When Ca2Ti2SnO8 in C2/m is calculated with HSE06, the shortest Ti–neighbor distance in the first coordination shell is 1.883 Å and the longest Ti bond length in the first coordination shell is 2.123 Å.